Compound  Space group  System  Theory  Remark  Result
FeCr$_4$Nb$_5$(110) surface  P4/mmm  4.3 Å film  PBEsol  -  electronic density of states near the Fermi level (within about 0.2 eV) 1.328 states/eV per atom; DOS spin polarization near E$_F$ -9.22 %; largest on-site spin moment 1.351 μB
Sc2AlSi2  P4/mbm  Cd substituting for Al, 1 in 6  r2SCAN+SOC  -  energy of substitution 0.42 eV
WTi$_4$(010) surface  P2$_1$/m  9.1 Å film  rev-vdW-DF2  -  calculated energy band gap 0.00 eV
La$_2$Sb  P4/nmm  -  r2SCAN-L  -  electronic density of states near the Fermi level (within about 0.2 eV) 1.097 states/eV per atom
Ir$_3$FeRu(001) surface  C2/m  10.2 Å film  PBEsol  -  electronic density of states near the Fermi level (within about 0.2 eV) 1.142 states/eV per atom; DOS spin polarization near E$_F$ 3.62 %; largest on-site spin moment 2.051 μB
Zn$_2$Cd$_4$S$_3$Se$_3$  Cm  neutral selenium vacancy (V$_{\mathrm{Se}}$) (site 1 of 3), 36-atom cell  HSE06  -  calculated maximum gap around the Fermi energy 2.524 eV; calculated energy gap between occupied and unoccupied states 2.524 eV
Ti3SiGe5  C2  -  r2SCAN  -  mass per unit volume 6.373 g/cm³; average nearest-neighbor distance 2.637 Å; cell parameter a 4.882 Å; unit-cell edge length b 8.456 Å; lattice parameter c 6.752 Å; lattice parameter β (conventional cell) 90.05 °
SnMgKRbTe$_4$  I222  -  r2SCAN  -  mean bond length at the Rb site for 10-fold coordination 3.750 Å
ordered Cs$_{0.5}$Na$_{2.5}$Bi  P3m1  -  r2SCAN  -  Voigt–Reuss–Hill shear modulus 7.28 GPa; Young's modulus (Voigt–Reuss–Hill average) 18.39 GPa; C$_{11}$ 33.17 GPa; C$_{12}$ 11.33 GPa; C$_{13}$ 4.47 GPa; C$_{33}$ 17.46 GPa
HfSn2Pt2S10  P3m1  neutral Cu interstitial, 45-atom cell, from the pure elements  r2SCAN  doubtful: it includes the strain energy of another functional's geometry  defect formation enthalpy ΔH$_f$ 0.56 eV
AgAu$_3$Cs$_4$  Pmm2  palladium-on-silver substitution (Pd$_{\mathrm{Ag}}$), 1 in 4  optPBE-vdW  doubtful: it includes the strain energy of another functional's geometry  energy of substitution 0.49 eV
Ni$_2$SrSb$_2$  P4/nmm  -  PBEsol  -  formation enthalpy -0.56 eV atom⁻¹
FeHfB$_4$  Cmmm  neutral interstitial carbon (C$_{\mathrm{i}}$), 24-atom cell, from the pure elements  r2SCAN+rVV10  -  defect formation enthalpy ΔH$_f$ 5.09 eV
BiLaNa$_2$Te$_4$  P2/m  strontium-on-lanthanum substitution (Sr$_{\mathrm{La}}$), 1 in 4  HSE06  doubtful: it includes the strain energy of another functional's geometry  energy of substitution 1.92 eV
Rb$_2$TeSe$_2$  Cmc2$_1$  -  PBEsol  -  calculated energy band gap 0.65 eV
NiAs-type aluminum phosphide  -  -  LDA  -  electronic density of states near the Fermi level (within about 0.4 eV) 0.199 states/eV per atom
Sn3GeSi2  Cm  neutral Ge-on-Sn antisite (next to 1 Ge and 3 Sn), 36-atom cell  r2SCAN  -  mean outward NN displacement Δr around the defect -0.125 Å; maximum displacement of a host atom from its unrelaxed position 0.139 Å
Ca3Rh8In  R3m  Pt substituting for Rh (site 2 of 4), 1 in 32  optB88-vdW  -  electronic density of states near the Fermi level (within about 0.4 eV) 1.017 states/eV per atom
Pt$_7$CaSr$_2$Si$_2$  C2/m  barium-on-strontium substitution (Ba$_{\mathrm{Sr}}$), 1 in 6  PBEsol  -  electronic density of states near the Fermi level (within about 0.4 eV) 0.356 states/eV per atom
Zr4PtGa3  Pmm2  Au substituting for Pt, 1 in 4  optB86b-vdW  -  electronic density of states near the Fermi level (within about 0.4 eV) 0.735 states/eV per atom
GaB$_2$P$_3$  P3m1  magnesium-on-gallium substitution (Mg$_{\mathrm{Ga}}$) (site 1 of 2), 1 in 8  r2SCAN+D3(BJ)+SOC  -  energy of substitution 0.13 eV
AuPd$_5$(010) surface  C2/m  12.4 Å film  HSE12s  doubtful: it includes the strain energy of another functional's geometry  E$_{surf}$ 1.46 J m⁻²
chalcopyrite AgGaSe2  I-42d  Al substituting for Ga, 1 in 10  r2SCAN  -  cell parameter a 6.015 Å; lattice parameter c 10.99 Å; average bond length at the dopant site (4 nearest neighbors) 2.400 Å; lattice volume change on a per-atom basis -0.107 %
RhRuZr$_4$(110) surface  P4/mmm  9.3 Å film  HSE06  -  work function 3.90 eV